Simulation summary

PBEsol+DMFT predicts that Al₄IrCo₇Ta₄ (No. 227) (far pair) has a largest local d moment surviving at long times in the paramagnet of 0.582 Bohr magnetons and a maximum equal-time d-shell moment of 1.472 Bohr magnetons.
PBEsol predicts that O substituting for N (next to 6 Nb) in HfTa2Nb3N6 (P-6m2) (1 in 24) has a density of states N(E) averaged over approximately EF ± 0.4 eV of 0.211 states/eV per atom.
HSE06 predicts that the CdTl₂GeSe₄ (001) surface (No. 121) (13.4 Å film) has a computed minimum direct band gap of 0.525 eV. As measured, bulk CdTl2GeSe4 (tetragonal, I-42m) has a band gap of 1.71 eV.
r2SCAN+D3(BJ) predicts that the Cd₂MgS₃ (100) surface (No. 36) (12.2 Å film) has an electron affinity χ of 3.91 eV.